Calculated properties

formula  system  method  remark  lower limit of log10 of the uptake rate on Ru(0001) over that on SiO2 (150 °C)  lower limit of log10 of the uptake rate on Ru(0001) over that on SiO2 (250 °C)  lower limit of log10 of the uptake rate on Ru(0001) over that on SiO2 (350 °C)  upper limit of log10 of the uptake rate on Ru(0001) over that on SiO2 (150 °C)  upper limit of log10 of the uptake rate on Ru(0001) over that on SiO2 (250 °C)  upper limit of log10 of the uptake rate on Ru(0001) over that on SiO2 (350 °C)
bare Ru(0001) versus amorphous SiO2 with 4.1 OH per nm²  initial uptake of RuO4 after the inhibitor butylamine (100 Pa; a full layer wherever it stays), precursor at 10 Pa  transition-state theory on r²SCAN+rVV10 (no better than guessing on published processes)  this method missed its lab check on sticking probabilities; first steps on ideal surfaces, not a film's selectivity; one patch of a glass that a learned potential made; the limits are for a further step that takes 1 s or no time; the slab has a lower form; this approach missed its lab check on selectivity; uptake on Ru(0001) may be too high  11.3  10.0  9.1  23.4  22.0  21.1